arsenic (As), nanosheet
functional: HSEsol
remark: doubtful: the cell's symmetry or starting geometry may have kept it from a lower structure
theoretical maximum gap around the Fermi energy: 0.737 eV
theoretical occupied-unoccupied gap: 0.737 eV

cubic barium zirconium titanium oxide Ba2ZrTiO6 in Fm-3m, cubic, rubidium at the barium position (Rb_Ba), 1 out of 8
functional: GGA-PBEsol
remark: doubtful: it includes the strain energy of another functional's geometry
substitution energy E_sub: 4.48 eV

GaAlNP in Cm
functional: PET-OMAD-S (machine-learned potential)
mean atomic volume: 15.0 Å^3/atom

Mo3WO12 in Im-3m
functional: CHGNet 0.3.0 (machine-learned potential)
Voigt–Reuss–Hill shear modulus: 98.83 GPa
Young's modulus E in the Hill approximation: 253.0 GPa
highest Γ-point phonon frequency of the simulation cell: 1054 1/cm
Poisson's ratio (Voigt–Reuss–Hill average): 0.280
longitudinal sound velocity vl (polycrystalline): 8.189 km s⁻¹
polycrystalline transverse sound velocity: 4.526 km s⁻¹

orthorhombic HgMg3S2Se2 in Pmm2, orthorhombic, neutral antisite sulfur on the selenium sublattice (S_Se) (next to 2 Hg and 2 Mg), 32-site supercell
functional: HSE06@PBE
theoretical maximum gap around the Fermi energy: 2.314 eV
theoretical occupied-unoccupied gap: 2.314 eV

Sc2InGaO6 in R3, neutral Ga vacancy, 40-atom cell, from the pure elements
functional: MACE-MPA-0 (machine-learned potential)
defect formation energy: 7.80 eV

monoclinic In3P2Sb in Pm, monoclinic
functional: PET-OMat-S (machine-learned potential)
E_form: -0.15 eV atom⁻¹

As2S3, sheet
functional: GGA-PBE
electron affinity χ: 3.79 eV

TaTiSi2, (010) film, about 10 Å thick (on the ordered crystal's own axes)
functional: GGA-PBE
electronic DOS g(EF): 0.501 states/eV per atom

SnPtS4 in Imma
functional: GGA-PBEsol
conduction-band effective mass: 0.44 m_e

tetragonal tin lead oxide SnPbO2 in P4/nmm, tetragonal, nanosheet, 4 monolayers
functional: DFT-LDA
ionization potential (IP): 5.00 eV

WC-type NbN in P-6m2
functional: r2SCAN meta-GGA
density of states within about 0.2 eV of the Fermi energy: 0.089 states/eV per atom